First-principles data

Crystal  Space group  System  Functional  Result
cubic ordered Na₀.₅Li₁.₅O  Pn3̄m  -  rev-vdW-DF2  ΔE_f -1.68 eV/atom
tetragonal ZrIr₅AuAl₃  P4/mmm  (100) surface  r²SCAN  surface energy per unit area 2.48 J/m2